First-principles data

We ran DFT (PBE) on Be3AlPBi2 (P-6m2, no. 187) (at 4 gigapascals) and found that its lattice parameter a is 3.742 Å, its lattice constant c is 10.94 Å, its ρ is 6.297 g/cm^3, its mean nearest-neighbour (NN) spacing is 2.348 Å, its shortest P–neighbor distance in the first coordination shell is 2.072 Å and its largest P–ligand distance in the first coordination shell is 2.160 Å.

When rubidium zinc fluoride (Pm-3m, no. 221) (lattice parameters set to RbCdF3 values) is calculated with r2SCAN meta-GGA (remark: without LO-TO splitting), the maximum zone-center phonon frequency (no LO-TO splitting) is 236 cm^-1.

When BeZnSTe (Cm, no. 8) (-1.6% biaxial strain parallel to (001)) is calculated with DFT (PBEsol) (remark: doubtful), the harmonic mean of the directional hole effective masses is 0.304 mₑ.

We ran HSE06 hybrid DFT on In2GaAlAs4 (Pmm2, no. 25) and found that its theoretical minimum vertical band gap is 1.125 eV.